rhombohedral NaTlSe2 (space group R-3m, #166), on the lattice of NaTlS2
functional: DFT (r2SCAN)
average nearest-neighbor distance: 2.794 Å
average of the 6 shortest interatomic distances from the Se site: 2.811 Å

GeS2 (space group P42/nmc), +2.4% shear strain between [100] and [001]
functional: r2SCAN+D3(BJ)
average nearest-neighbor distance: 2.232 Å
minimum distance from S to its nearest neighbors: 2.232 Å
longest center-to-vertex distance in the S coordination polyhedron: 2.234 Å

orthorhombic Al4As3Bi (space group Amm2, #38), on the lattice of Ga4As3Bi
functional: DFT-PBEsol
average nearest-neighbor distance: 2.492 Å
average of the 4 shortest interatomic distances from the Al site: 2.528 Å

cubic perovskite BaMoO3, -3% uniaxial strain along [111], other dimensions held
functional: DFT (r2SCAN)
average nearest-neighbor distance: 2.159 Å
minimum distance from Mo to its nearest neighbors: 1.999 Å
longest center-to-vertex distance in the Mo coordination polyhedron: 1.999 Å

orthorhombic Rb2Pd3Se4 (space group Fmmm, #69), on the lattice of Cs2Pd3Se4
functional: hybrid DFT (HSE06)
average nearest-neighbor distance: 2.750 Å
average of the 17 shortest interatomic distances from the Rb site: 3.994 Å

tetragonal Cu2AgZn (space group P4/mmm, #123), on the lattice of Pd2AgZn
functional: DFT (r2SCAN)
average nearest-neighbor distance: 2.652 Å
average of the 13 shortest interatomic distances from the Cu site: 2.812 Å

trigonal BaZrSb2O8 (space group P-3m1, #164), on the lattice of BaZrP2O8
functional: hybrid DFT (HSE06)
average nearest-neighbor distance: 1.910 Å
average of the 4 shortest interatomic distances from the Sb site: 1.817 Å

ZrRu4Si3 (space group P4/mmm), on the lattice of ZrRu4Al3
functional: DFT (r2SCAN)
average nearest-neighbor distance: 2.617 Å
average of the 8 shortest interatomic distances from the Si site: 2.628 Å

tetragonal AuGaS2 (space group I-42d, #122)
functional: hybrid DFT (HSE06)
remark: doubtful: two programs disagree under PBEsol
average nearest-neighbor distance: 2.352 Å
lattice constant c: 10.65 Å

cubic CaSi2 (space group P4_332, #212), on the lattice of BaSi2
functional: DFT (r2SCAN)
average nearest-neighbor distance: 2.762 Å
average of the 8 shortest interatomic distances from the Ca site: 3.381 Å

triclinic InPOS3 (space group P1, #1), on the lattice of GaPOS3
functional: DFT (r2SCAN)
average nearest-neighbor distance: 1.880 Å
average distance from the In site to the atoms in its nearest-neighbour shell: 2.113 Å

VRh3 (space group Pm-3m), +1.5% uniaxial strain along [111], other dimensions held
functional: DFT (r2SCAN)
average nearest-neighbor distance: 2.668 Å
minimum distance from Rh to its nearest neighbors: 2.668 Å
longest center-to-vertex distance in the Rh coordination polyhedron: 2.695 Å

tetragonal Au2Ag2Al (space group I4/mmm, #139), on the lattice of Pd2Ag2Al
functional: DFT (r2SCAN)
average nearest-neighbor distance: 2.695 Å
average of the 13 shortest interatomic distances from the Au site: 2.839 Å

trigonal ordered MoS0.4Se1.2Te0.4 (space group P3m1, #156), on the lattice of Hf5S2Se6Te2
functional: rVV10
remark: doubtful
average nearest-neighbor distance: 2.631 Å

defect chalcopyrite CdAl2Se4 (space group I-4, #82), on the lattice of MgAl2Se4
functional: DFT (r2SCAN)
average nearest-neighbor distance: 2.430 Å
average of the 4 shortest interatomic distances from the Cd site: 2.646 Å

tetragonal LaCoP (space group I4_1md, #109), on the lattice of LaRhP
functional: DFT (r2SCAN)
average nearest-neighbor distance: 2.601 Å
average of the 3 shortest interatomic distances from the Co site: 2.394 Å